DFT results

When LiGaAl2GeAs4 (R3m, no. 160) (temperature: 300) is calculated with Boltzmann equation in PET-MAD, on a structure that the potential relaxed and DFT didn't, the mean lattice thermal conductivity at 300 K by the Boltzmann equation in a learned potential is 13.75 W/(m K), the lattice thermal conductivity in its best direction at 300 K by the Boltzmann equation in a learned potential is 18.88 W/(m K), the lattice thermal conductivity in its worst direction at 300 K by the Boltzmann equation in a learned potential is 3.47 W/(m K), the ratio of the best direction's lattice thermal conductivity to the worst's at 300 K by the Boltzmann equation in a learned potential is 5.44, the mean lattice thermal conductivity with one isotope of each element at 300 K by the Boltzmann equation in a learned potential is 14.08 W/(m K) and the mean width of the phonons, as a share of their frequency, at 300 K by the Boltzmann equation in a learned potential is 0.84 %. We ran strained cells' levels (r2SCAN, without spin-orbit coupling) on Ag2InGaTe3Se (P1, no. 1) (temperature: 900, bands: hse06, carriers: holes, doping: 19) and found that its holes' deformation potential is 2.6 eV. We ran r²SCAN on YRe2Si2 (I4/mmm, no. 139) and found that its magnetic moment is 0.00 μB per atom. When VW2Se2S2 (P-1, no. 2) is calculated with r2SCAN+rVV10, the calculated band gap is 0.47 eV. We ran r2SCAN+rVV10 on Tl2HgS4 (P-42m) and found that its volume is 26.3 Å³ per atom. When MgBe2S3 (Cmc2_1, no. 36) is calculated with HSEsol, the magnetic moment is 0.00 μB per atom. We ran Boltzmann equation in r2SCAN, with Zn's mass set to 200 on Cu2ZnGeTe4 (Pc, no. 7) (temperature: 300, mass of: Zn, mass: 200.0) and found that its share of the lattice thermal conductivity that is tunnelling between modes at 300 K by the Boltzmann equation in r2SCAN, with one element's mass changed is 1.63 %, its share of the heat-carrying phonons' scattering that is by four-phonon collisions at 300 K by the Boltzmann equation in r2SCAN, with one element's mass changed is 11.2 %, its free path beyond which half of the heat is carried at 300 K by the Boltzmann equation in r2SCAN, with one element's mass changed is 197.8 nm, its lattice thermal conductivity along a at 300 K by the Boltzmann equation in r2SCAN, with one element's mass changed is 4.99 W/(m K), its lattice thermal conductivity along b at 300 K by the Boltzmann equation in r2SCAN, with one element's mass changed is 4.51 W/(m K) and its lattice thermal conductivity along c at 300 K by the Boltzmann equation in r2SCAN, with one element's mass changed is 4.73 W/(m K). When CsWReSiN6(100) (I4_1/a, no. 88) is calculated with r²SCAN, the surface energy is 0.88 J/m².